Calculated properties

Hf4 S5 Te3 (No. 156) by r²SCAN+rVV10 → electronic DOS in a window of about ±0.4 eV centered on the Fermi energy 0.235 states/eV per atom